Calculated properties

silicon (space group Fd-3m), interstitial Si at the 30° Shockley partial, Burgers vector 1/6⟨112⟩, line along ⟨110⟩, glide plane (111), core structure: glide set, with its core atoms paired along the line, one defect per 15.4 Å of line by HSE06 on r2SCAN geometries (remark: the same calculation in r2SCAN missed its lab check) -> defect–dislocation interaction energy, attraction counted as positive, Fermi energy 0.16 eV above the valence band edge 0.78 eV, defect–dislocation interaction energy, attraction counted as positive, Fermi energy 1.11 eV above the valence band edge 1.64 eV